{"compound": "hydroxylated monoclinic ZrO2(-111), with 4.5 bridging OH per nm²", "system": "reaction O-H* + Hf(MeCp)2Me(OMe) → O-Hf(MeCp)2(OMe)* + CH4 (Hf(MeCp)2Me(OMe) = methoxo(methyl)bis(methylcyclopentadienyl)hafnium), 1.33 nm² cell", "method": "ωB97M-V//r2SCAN+rVV10", "remark": "not checked against measurements; other bonds change too", "reaction energy (from the separated reactants to the adsorbed products) [eV]": -3.42, "reaction energy (from the separated reactants to the separated products) [eV]": -3.19, "desorption energy of the gaseous product [eV]": 0.23}
{"compound": "gas-phase DEA pathway of Zn(SH)2 with Zn(SH)⁻ as the ionic fragment and SH as the neutral fragment", "method": "PBE0-D3(BJ)//ωB97X-D3(BJ)", "remark": "not checked against measurements", "thermochemical threshold energy at 0 K [eV]": 1.85}
{"compound": "a-InGaZnO4 (low density, 5.24 g/cc)", "system": "O atom (bonded to 2 In and 1 Zn; 2.81 Å from the defect) at an O vacancy (charge +2; the missing O was bonded to 3 In and 1 Zn; nearest metals In at 2.4 Å, In at 2.6 Å, Zn at 2.8 Å, In at 3.2 Å and Zn at 3.3 Å)", "method": "LAK on r2SCAN geometries", "remark": "such values missed their lab check; a learned potential made the glass; includes a lasting rearrangement of the glass", "quadrupole coupling C_Q of ¹⁷O [MHz]": 4.60}
{"compound": "Mo(110) (clean surface)", "system": "reaction [C4H9S]* + GaMe3 → Me* + [C4H9S]GaMe2 (GaMe3 = trimethylgallium) at a full inhibitor layer of butanethiol (bound by BuSH → C4H9S* + ½ H2; 5.9 per nm²), 1.54 nm² supercell, gas pressure 10 Pa", "method": "transition-state theory on rev-vdW-DF2//r2SCAN+rVV10", "remark": "not checked against measurements; a higher saddle may lie on the way; from a constrained structure, not a true saddle; with estimated vibrations", "log10 of the rate constant of the reaction from the adsorbed state in s⁻¹ (250 °C)": -14.1}
{"compound": "aqueous reaction Si(NH2)2F-NHSiH3 + OH⁻ (Si–N scission, SiN_x cluster model)", "system": "3 additional explicit H₂O, etchant at 1 mol L⁻¹, associative reaction path", "method": "ωB97M-V/SMD//B3LYP-D4", "remark": "this method missed its lab check", "electronic energy of the product complex relative to the separated reactants [kJ/mol]": -99.0}
{"compound": "pentatitanium trisilicide", "space_group": "P63/mcm", "system": "Ti self-interstitial", "method": "r2SCAN meta-GGA", "remark": "not checked against measurements; its lowest form is Ti on Si's site plus Si interstitial; uses lower magnetic states in which it wasn't relaxed", "migration volume (along c) [Å³]": -1.6, "Vineyard attempt frequency (along c) [THz]": 130, "magnitude of the saddle's imaginary frequency (along c) [THz]": 4.7}
{"compound": "W", "space_group": "Im-3m", "system": "free-standing 0.67 nm thick (110) film, 3 atomic layers, with 7 N atoms/nm² adsorbed in an ordered layer on the top face, 300 K, current along [001]", "method": "PBEsol + non-self-consistent spin-orbit coupling on rescaled r2SCAN geometries", "remark": "not checked against measurements", "ballistic conductance per width (Fermi level shifted by -0.2 eV) [G₀/nm]": 7.79, "ballistic conductance per width (Fermi level shifted by -0.1 eV) [G₀/nm]": 8.25, "ballistic conductance per width (Fermi level shifted by +0.1 eV) [G₀/nm]": 7.07, "ballistic conductance per width (Fermi level shifted by +0.2 eV) [G₀/nm]": 6.76}
{"compound": "amorphous In-Ga-O with In:Ga = 1:1", "system": "O atom (bonded to 1 In and 2 Ga; 3.74 Å from the defect) (the lower in coupling of 2 such) at interstitial H (charge +1; as a hydroxyl; nearest metals Ga at 2.3 Å, Ga at 2.3 Å, Ga at 2.5 Å, Ga at 2.9 Å and In at 3.2 Å)", "method": "HSE06 on r2SCAN geometries", "remark": "such values missed their lab check; a learned potential made the glass", "quadrupole coupling C_Q of ¹⁷O [MHz]": 5.46}
{"compound": "Al2La", "space_group": "Fd-3m", "system": "La vacancy", "method": "PBEsol + dilute-defect thermodynamics", "remark": "not checked against measurements", "effective formation energy at low temperature (stoichiometric crystal) [eV]": 1.48}
{"compound": "Mg single atom + V_S(top) in free-standing 1T-SnS2 monolayer", "system": "adsorbed from above", "method": "r2SCAN+rVV10", "Bader charge of Mg [e]": 1.63, "Hirshfeld moment of Mg [μB]": 0.00, "net spin moment [μB]": 0, "shortest Mg-S distance [Å]": 2.35, "shortest Mg-Sn distance [Å]": 2.71}
{"compound": "H2* dissociation to 2 H* on CO/Ru(0001) at a coverage of 9.8 CO/nm²", "system": "surface cell area 1.02 nm²", "method": "harmonic transition-state theory on rev-vdW-DF2", "remark": "this method missed its lab check on clean surfaces' barriers", "log10 of the forward rate constant in s⁻¹ (200 °C)": 12.7, "log10 of the forward rate constant in s⁻¹ (300 °C)": 12.7, "log10 of the forward rate constant in s⁻¹ (400 °C)": 12.8, "log10 of the backward rate constant in s⁻¹ (300 °C, per site at unit coverages)": 7.4, "log10 of the reaction probability per collision from the gas (300 °C, if the layer doesn't block it)": 0.0}
{"compound": "amorphous In-Ga-O with In:Ga = 3:1", "system": "O atom (bonded to 3 In and 1 Ga at 2.09 to 2.13 Å), quenched sample no. 1, free of defects", "method": "r2SCAN with semicore states", "remark": "such values missed their lab check; a learned potential made the glass", "quadrupole coupling C_Q of ¹⁷O [MHz]": 1.71}
{"compound": "methylated amorphous SiO2 (a model of SiOCH), with 2.8 Si-CH3 and 1.4 OH per nm², carrying the product of O-H* + Ru(PhEt)(Et-chd) → O-Ru(PhEt)(Et-chd·H)*", "system": "reaction Ru(PhEt)(Et-chd·H)* + H2 → RuH(PhEt)(Et-chd·H)* + H* (with that H on an atom that held the fragment), 1.45 nm² supercell", "method": "optB88-vdW//r2SCAN+rVV10", "remark": "not checked against measurements; a lower path may exist; one patch of a glass that a learned potential made; the slab may have a lower form", "activation barrier (from the adsorbed state) [eV]": 1.15, "transition-state energy (relative to the separated reactants) [eV]": 1.07}
{"compound": "the gas-phase reaction MnCp(CO)2(PMe3) → MnCp(CO)2 + PMe3", "method": "a collision-limit estimate on ωB97M(2)//PBE0-D3(BJ)", "remark": "not checked against measurements; far from the other functionals; a ground state's spin is unsure", "log10 of an upper bound on the high-pressure rate constant in s⁻¹ (200 °C)": -15.4, "log10 of an upper bound on the high-pressure rate constant in s⁻¹ (300 °C)": -9.1, "log10 of an upper bound on the high-pressure rate constant in s⁻¹ (400 °C)": -4.7}
{"compound": "P + Te system (two neutral atoms in free space)", "system": "lowest-lying electronic state obtained", "method": "scalar-relativistic r2SCAN", "highest occupied orbital energy (0.6 Å apart) [eV]": -3.21, "highest occupied orbital energy (0.7 Å apart) [eV]": -2.87, "highest occupied orbital energy (0.8 Å apart) [eV]": -2.86, "highest occupied orbital energy (0.9 Å apart) [eV]": -2.80, "highest occupied orbital energy (1 Å apart) [eV]": -2.79, "highest occupied orbital energy (1.1 Å apart) [eV]": -2.82}
{"compound": "clean Si0.75Ge0.25(001)-2×1", "system": "band of the bend of SiH bonded to two Cl and Si (the higher in wavenumber of 2 such; one mode per cell) at the reacting site after the step SiH2Cl2(g) → SiHCl2* + H* (at the two atoms of one dimer (bare Si and bare Si)), 2.4 nm² cell", "method": "r2SCAN+rVV10", "remark": "the product may have lower forms", "harmonic wavenumber [cm-1]": 779}
{"compound": "O vacancy with added F near the amorphous SiO2/amorphous InGaZnO4 interface (model 2)", "system": "1.7 Å from interface 1 on the amorphous SiO2 side", "method": "HSE06 hybrid DFT", "remark": "one site in one model; a nearby site is lower; a lower state of another sort isn't counted; includes a wider rearrangement of the stack; not checked against measurements", "binding energy (positive if bound) relative to a free F atom (charge +1 before and after) [eV]": 6.55}
{"compound": "Ga-substituted SiGe (F-43m, Si-site dopant fraction 6.25%, dopant concentration 1.5×10²¹ cm⁻³)", "system": "ordered alloy phase, periodic dopants in the neutral charge state, undoped r2SCAN lattice vectors, spin-orbit effects omitted", "method": "TASK on r2SCAN geometries", "remark": "not checked against measurements", "Fermi level below the valence band edge (undoped host with as many holes in rigid bands) [eV]": 0.501, "density of states at the Fermi level (undoped host with as many holes in rigid bands) [per eV per cm³]": 5e+21}
{"compound": "a-Al2O3 (7.2 OH/nm²)", "system": "MoO2Cl2 adsorbed on a full inhibitor layer of 1,3-diisopropylimidazol-2-ylidene (bound by IiPr → IiPr*; 0.9 per nm²), 1.11 nm² supercell", "method": "r2SCAN+rVV10", "remark": "not checked against measurements; one patch of a glass that a learned potential made; the slab has a lower form", "molecular adsorption energy (negative if bound) [eV]": -1.76}
{"compound": "reaction Ir(EtCp)(cod)* → Ir(EtCp)* + cod* on Ir(111) precovered with 5.0 O per nm²", "system": "1.61 nm² cell, cod: 1,5-cyclooctadiene", "method": "harmonic transition-state theory on rev-vdW-DF2", "remark": "this method missed its lab check on clean surfaces' barriers; the barrier may be too high, as the path starts above the reactants' lowest state; any barrier to entering the layer is left out; DFT didn't follow the whole path; may be too fast, as any rise to the separated fragments isn't counted", "log10 of the reaction probability per collision from the gas (300 °C, if the layer doesn't block it)": -7.1}
{"compound": "WSSe/MoSe2 heterobilayer with AbA BaB stacking (WSSe on top, S-W-Se from bottom to top)", "system": "stacking sequence read from the bottom up, capital letters denote anions, lattice-matched by strain", "method": "HSE06 on r2SCAN+rVV10 geometries", "remark": "not checked against measurements", "calculated band gap [eV]": 1.5}
{"compound": "Si", "space_group": "Fd-3m", "system": "in biaxial tension in (111), equal strains in the plane, free along its normal", "method": "RPBE", "remark": "not checked against measurements", "ideal biaxial strength (first peak of the true stress) [GPa]": 16.0, "engineering biaxial strain at the peak stress [%]": 18}
{"compound": "gaseous Ni(dmamp)2", "system": "dmamp: 1-dimethylamino-2-methyl-2-propoxo", "method": "ωB97M-V//PBE0-D3(BJ)", "remark": "a ground state's spin is unsure", "ground-state spin multiplicity": 1}
{"compound": "nitrogen-on-oxygen substitutional defect in amorphous indium-gallium-zinc oxide (In:Ga:Zn molar ratio of 1:4:1)", "system": "on a host O site, original nearest neighbours Ga (1.81 Å), Ga (1.91 Å) and In (2.12 Å)", "method": "HSE06 hybrid DFT", "remark": "a learned potential made the glass; not checked against measurements, and a related check on crystals missed; a single hole may be bound too weakly; one site in one model", "transition level below conduction band (+1/0) [eV]": 0.94, "transition level below conduction band (0/-1) [eV]": 1.19, "transition level above valence band (+1/0) [eV]": 1.82, "transition level above valence band (0/-1) [eV]": 1.57}
{"compound": "oxygen vacancy (V_O) in amorphous indium zinc oxide with In:Zn = 1:2", "system": "156-atom model no. 7", "method": "r2SCAN + transition-state theory", "remark": "a learned potential made the glass; not checked against measurements", "activation energy of the defect's diffusivity (charge +2, 100 to 400 °C) [eV]": 0.95, "log10 of the diffusivity's Arrhenius prefactor in cm²/s (charge +2, 100 to 400 °C)": -1.6}
{"compound": "titanium monosilicide", "space_group": "Pnma", "system": "exchange of a host Si atom with a neighboring Si vacancy, jump vector (-0.09, 0.5, 0.29) in fractional coordinates, jump length 2.39 Å", "method": "r2SCAN meta-GGA", "remark": "not checked against measurements", "energy barrier [eV]": 0.76}
{"compound": "SiF3I adsorbed on NiSi(111) exposing both Ni and Si atoms", "method": "detailed balance with unit sticking on r2SCAN+rVV10//rev-vdW-DF2", "remark": "the same calculation in rev-vdW-DF2 missed its lab check on binding energies", "log10 of the desorption rate constant in s⁻¹ (200 °C)": 12.1, "log10 of the desorption rate constant in s⁻¹ (300 °C)": 12.7, "log10 of the desorption rate constant in s⁻¹ (400 °C)": 13.1}
{"compound": "gas-phase DI channel e⁻ + IrBr2 → 2e⁻ + IrBr⁺ + Br", "method": "CCSD(T)//ωB97X-D3(BJ)", "remark": "not checked against measurements", "thermochemical threshold energy at 0 K [eV]": 12.22}
{"compound": "gaseous ZnHPh", "system": "name: hydrido(phenyl)zinc", "method": "ωB97M-V//ωB97X-D3(BJ)", "remark": "the ion is at best metastable", "Zn 4s share of the extra electron's orbital in the relaxed anion [%]": 32, "H 1s share of the extra electron's orbital in the relaxed anion [%]": 13, "C 2p share of the extra electron's orbital in the relaxed anion [%]": 8, "C 2s share of the extra electron's orbital in the relaxed anion [%]": 5, "share of the extra electron's orbital in the relaxed anion that lies outside the free atoms' occupied shells [%]": 42, "root-mean-square radius of the extra electron's orbital in the relaxed anion [Å]": 2.4}
{"compound": "adlayer of tmm on Ru/Si-terminated CsCl-type RuSi(110)", "system": "0.97 nm² cell, tmm: trimethylenemethane", "method": "r2SCAN+rVV10//rev-vdW-DF2", "remark": "not checked against measurements; the surface itself rearranges; a forced packing, past saturation", "mean formation energy per adsorbate (6.2 per nm², against CH4(g) and H2(g)) [eV]": 6.16}
{"compound": "SiF4 adsorbed on fluorinated monoclinic HfO2(001), with 7.6 bridging F per nm²", "system": "coverage 0.95 per nm², reacted: split into SiF3 (on Hf and O) and F (on Hf), 1 Si-F bond opened", "method": "HSE06-D3//r2SCAN+rVV10", "remark": "not checked against measurements; one of several forms of this termination; the surface is metastable, as it has a lower form; other products may be lower", "reactive adsorption energy from the gas (negative if exothermic) [eV]": -1.44}
{"compound": "an SnS-type monolayer of GeSe", "system": "at -1% biaxial strain, in a form with the cell's two metals shifted opposite ways, on the polar form's lattice", "method": "r2SCAN+rVV10", "remark": "not checked against measurements; the gap closes away from the polar form, so it's sensitive to the k-mesh", "energy relative to the polar form [meV per 4-atom cell]": 222.15}